Computed values

Ga₂AlN₃ (P3m1), Vac_Al× center, 24-atom cell, from the pure elements
functional: LDA
remark: doubtful: it includes the strain energy of another functional's geometry
defect formation energy: 9.5 eV

W2Mo3 (C2/m), (100) surface, 6.4 Å film
functional: PBEsol
density of states within about 0.2 eV of the Fermi level: 1.042 states/eV per atom

SiGe (C2/c)
functional: PBEsol
calculated smallest direct gap: 0.577 eV

CaBiS₂F (P4/nmm), 2D form, 1 layer
functional: HSE03
calculated smallest direct gap: 1.071 eV

Pt₂Pd₄GeSi₂ (Amm2)
functional: r2SCAN
remark: doubtful: it includes the strain energy of another functional's geometry
energy of formation: -0.6 eV per atom

gallium(III) nitride(112̄0) surface, 4.8 Å film
functional: PBE0@PBE
electron affinity: 3.6 eV
experiment: GaN (P63mc): electron affinity 4.1 eV (n-type)

BeZrB (P-6m2), (11-20) surface, 5.1 Å film
functional: LDA
density of states within about 0.2 eV of the Fermi level: 0.473 states/eV per atom

GeC₃Si₁₂ (I4̄m2)
functional: PBE
density of states within about 0.4 eV of the Fermi level: 0.109 states/eV per atom

HfTiSi2 (Pmn21), (100) surface, 3.7 Å film
functional: SevenNet-l3i5 (machine-learned potential)
surface energy: 2.0 J/m²

SnGeBi4Te8 (Cm)
functional: HSE06
remark: doubtful: the step to a band edge, which was taken from another method's bands, may not hold here
calculated band gap: 0.2 eV

AgCu₃O₂ (R3̄m)
functional: PBE
volume: 15 Å³ per atom

4H-Cu (P63/mmc)
functional: PBEsol
density of states within about 0.2 eV of the Fermi level: 0.306 states/eV per atom
mean Fermi velocity: 9.804 10⁵ m/s

TiWSi₄(1 1 0) surface (F222), 6.1 Å film
functional: MACE-MPA-0 (machine-learned potential)
surface energy: 2.4 J/m²

In₄Te₂SeS (Cm), 2D form, 1 layer
functional: r2SCAN
calculated smallest direct gap: 1.407 eV

Ti₄Cu₂O (F4̄3m), Zn_Cu center (6-fold site), 1 in 8
functional: PBEsol
substitution energy: -0.3 eV

InGa₃S₄ (P3m1)
functional: HSE06@PBE
calculated widest gap near the Fermi level: 2.136 eV
calculated gap between filled and empty levels: 2.136 eV

Zn₂STe(112̄0) surface (P3m1), 4.0 Å film
functional: r²SCAN+D3(BJ)
ionization potential: 6.1 eV

GeSi₄C (P3m1), Vac_Ge× center, 24-atom cell
functional: PBEsol
remark: doubtful
density of states within about 0.4 eV of the Fermi level: 0.236 states/eV per atom

Pb₅S₄Se (R3̄m)
functional: MACE-MPA-0 (machine-learned potential)
remark: without LO-TO splitting
top optical phonon: 251 cm⁻¹

Pb₂SSe(112̄0) surface (R3̄m), 8.6 Å film
functional: PBE
mean distance to the nearest neighbour: 2.792 Å
distance between the film's outermost nuclei: 6.502 Å
shortest distance between two atoms: 2.752 Å

magnesium metagermanate(1 0 0) surface (C2/m), 18.5 Å film
functional: revPBE
electron affinity: 4.7 eV

Ga2AlNAs2 (Imm2), (100) surface, 7.4 Å film
functional: PBE
remark: doubtful: it includes the strain energy of another functional's geometry
surface energy: 0.5 J/m²

CaMgNi₄O₈ (I4̄)
functional: PBE
volume: 11 Å³ per atom

Ni₂InSb (Pmn2₁)
functional: SevenNet-0 (machine-learned potential)
lowest optical phonon at the zone centre (negative if imaginary): 49.81 cm⁻¹

2H-silver aluminum oxide
functional: PBEsol
remark: doubtful
hole mass (harmonic mean over directions): 2.035 m_e

Cs₂YAgF₆(1 1 0) surface (Fm3̄m), 13.3 Å film
functional: PBE
calculated smallest direct gap: 2.803 eV

rhombohedral K₂Sn₂O₃
functional: LDA
highest zone-centre vibration of the computed cell: 725.9 cm⁻¹

CoPtNi(0 0 1) surface (P2/m), 6.4 Å film
functional: PBE
density of states within about 0.2 eV of the Fermi level: 1.272 states/eV per atom
spin polarisation near the Fermi level: -72.32 %
largest spin moment on one atom: 1.961 μB

thallium metavanadate(0 1 0) surface (Pbcm), 5.5 Å film
functional: PBEsol
electron affinity: 4.0 eV

YSc4InN6 (Cm), Sn substituting for Sc (site 3 of 4), 1 in 8
functional: revTPSS
remark: doubtful: it includes the strain energy of another functional's geometry
substitution energy: 5.0 eV

PbSb₂Te₄ (R3̄m), 2D form, 2 layers
functional: HSE06
ionization potential: 5.0 eV

hexagonal GaTe (P63/mmc), sheet, 1 layer
functional: LDA
cleavage energy: 0.2 J/m²